First-principles data

Fm-3m PbS(100) on P4/nmm SnO(001); r²SCAN+rVV10; work of separation: 0.314 J/m²; shortest distance across: 3.55 Å; interface dipole: 0.103 eV
MgI₂(0001) on a rhombohedral Al₂O₃(0001) substrate; r²SCAN+rVV10; work of separation: 0.329 J/m²; shortest distance across: 2.90 Å; interface dipole: -0.356 eV